Computed values

gas-phase reaction Mo(PhEt)(CO)3 → Mo(PhEt)(CO)2 + CO, PhEt: ethylbenzene; PBE0-D3(BJ); interatomic distance from molybdenum to the carbon atom of the leaving ligand in the reactant 1.969 Å; Wiberg-Mayer bond order to the leaving group (total) 1.09; compliance-based force constant of the bond that breaks 283 N/m; net Bader charge on the leaving group in the reactant -0.34 e; bond snapping energy (electronic, unrelaxed fragments) 258 kJ/mol
gas-phase reaction Mo(iBu)F5 → MoF5 + iBu; PBE0-D3(BJ); interatomic distance from molybdenum to the carbon atom of the leaving ligand in the reactant 2.117 Å; Wiberg-Mayer bond order to the leaving group (total) 0.86; compliance-based force constant of the bond that breaks 204 N/m; net Bader charge on the leaving group in the reactant 0.02 e; bond snapping energy (electronic, unrelaxed fragments) 230 kJ/mol